VASP (r2SCAN) run on InP with 1.2×10¹⁵ cm⁻³ Zn at +0.52% strain (remark: the next with an even envelope) finished: energy separation to the next level = 24.2 meV
effective-mass theory with HSE06 parameters and dopant level run on GaAs at strain ε = +0.6% (Ge content 2.3×10¹³ cm⁻³) (remark: the next with an even envelope) finished: energy separation to the next level = 20.1 meV
VASP (PBEsol) run on GaAs at strain ε = +0.3% (Zn content 2×10¹³ cm⁻³) (remark: the next with an even envelope) finished: energy separation to the next level = 9.84 meV
VASP (PBEsol) run on +0.39% strained GaP with Cd doping of 5 × 10¹⁶ cm⁻³ (remark: the next with an even envelope) finished: energy separation to the next level = 20.2 meV
effective-mass theory with HSE06 parameters and dopant level run on Si with 5.7×10¹⁴ cm⁻³ As at +0.11% strain (remark: the next with an even envelope) finished: energy separation to the next level = 5.80 meV
effective-mass theory with HSE06 parameters and dopant level run on strained Si (ε = +0.315%) doped to N_Al = 2 × 10¹³ cm⁻³ (remark: the next with an even envelope) finished: energy separation to the next level = 22.9 meV
effective-mass theory with HSE06 parameters and dopant level run on GaP (dopant: Be, dopant density: 6×10¹⁵/cm³, applied strain: +0.6%) (remark: the next with an even envelope) finished: energy separation to the next level = 33.5 meV
VASP (PBEsol) run on Si doped with 7×10¹⁴ cm⁻³ Sb under −0.025% strain (remark: the next with an even envelope) finished: energy separation to the next level = 6.54 meV
effective-mass theory with HSE06 parameters and dopant level run on +0.6%-strained GaP with Zn impurities at a density of 1×10¹⁴ cm⁻³ (remark: the next with an even envelope) finished: energy separation to the next level = 34.8 meV
VASP (PBEsol) run on −0.3%-strained InP with Ge impurities at a density of 1×10¹⁴ cm⁻³ (remark: the next with an even envelope) finished: energy separation to the next level = 10.0 meV
VASP (r2SCAN) run on strained Si:Bi ([Bi] = 5×10¹⁶ cm⁻³, ε = +0.6%) (remark: the next with an even envelope) finished: energy separation to the next level = 8.19 meV
effective-mass theory with HSE06 parameters and dopant level run on strained Si (ε = +0.42%) doped to N_B = 7 × 10¹³ cm⁻³ (remark: the next with an even envelope) finished: energy separation to the next level = 27.1 meV